CH2C adsorbed on Al-terminated θ-CuAl2(001) was studied in rev-vdW-DF2, where its minimum adsorbate–surface C–Al distance equals 1.98 Å, its C–C bond distance in the adsorbate equals 1.40 Å and its d(C–H) in the adsorbate equals 1.10 Å.
La-doped m-ZrO2 (P21/c), 6.25 cat% La, with 1.56% compensating O vacancies (epitaxially strained to the (111) plane of the polar phase at +1% biaxial strain, in its own lowest-energy orientation, single Zr30La2O63 SQS) was studied in r²SCAN (remark: not checked against measurements), where its εr^S (static, mean) equals 22.5, its clamped static out-of-plane κ for a long axis about 55° and a 2-fold axis about 55° to the film normal, the normal lying in the obtuse angle equals 23.6, its tr(ε∞)/3 equals 4.99, its smallest principal component of the clamped static dielectric tensor equals 19.8, its second-largest principal static permittivity at constant strain equals 23.2 and its largest principal static relative permittivity ε^S equals 24.5.
Within B2GP-PLYP-D3(BJ)//ωB97X-D3(BJ), gaseous CH2SiH3 (name: silylmethyl radical) (remark: not checked against measurements) is found to have a vertical ionization energy of 9.37 eV, an AIE (cation rearranges) of 6.91 eV, a vertical electron affinity of 0.62 eV and a vertical detachment energy (VDE) of the anion of 1.20 eV.
Within DD-r²SCAN, substitutional carbon on the oxygen site in monoclinic HfO2 (space group P2_1/c, #14) (O site with 3 Hf ligands, mean bond length 2.08 Å, net spin moment 1 μB when the charge is +3 and 0 μB when it is +2) (remark: it has rearranged away from the named sites; one charge is never the lowest (negative U); the spin is unsure; such values missed their lab check) is found to have a vertical emission energy for recombination of a conduction band electron with the defect in charge state +3 of 1.93 eV and a vertical optical ionization energy, electron to the conduction band, initial charge state +2 of 4.32 eV.
Within r²SCAN, wurtzite GaN with Be on 4.17% of the cation sites and O on 4.17% of the anion sites (0 GPa, one Ga46Be2N46O2 quasirandom supercell, spatially uniform +P to −P switching through P6_3/mmc) (remark: not checked against measurements) is found to have a polarization reversal barrier of 469.6 meV per formula unit, a ΔE between final and initial polarization states, E_final − E_initial, with dopants kept on their original sites of 0.9 meV per formula unit and a spontaneous polarisation along c, taken as half the switched charge of 132.8 μC/cm².
A Ga atom (bonded to 4 O at 1.82 to 1.87 Å) in InGaZnO4 quenched into the amorphous state at 3 K ps⁻¹ (defect-free, melt-quenched sample 2) was studied in LAK on r²SCAN geometries (remark: such values missed their lab check; a learned potential made the glass), where its C_Q(⁷¹Ga) equals 12.4 MHz.
Within r²SCAN, Sb-substituted 4H-SiC (P63mc, 6.25% of C atoms replaced, dopant density 3.0×10²¹ cm⁻³) (periodic neutral impurity centers of 3m symmetry, hexagonal site with a first shell of 4 Si, pristine r2SCAN lattice vectors, non-SOC calculation) (remark: not checked against measurements; another form is close in energy, and other methods may prefer it; one dopant per cell can't show mixed charge states) is found to have a host-band free-carrier count per dopant of 0.00.
Within DD-r²SCAN, the complex formed by substitutional carbon on the nitrogen site and substitutional phosphorus on the silicon site in beta-Si3N4 (charge-state-specific ground-state geometry) (remark: the pair may not be bound; not checked against measurements) is found to have an algebraically smallest eigenvalue of Pij, the elastic dipole tensor, in the -2 charge state with EF at the valence-band edge (positive if the crystal expands) of 4.3 eV, an intermediate principal double-force moment of the defect (elastic dipole, positive = expansive), charge -2, Fermi level at the top of the valence band of 5.1 eV and a highest elastic dipole principal value for the defect with charge -2, Fermi level at the top of the valence band (expansion positive) of 18.6 eV.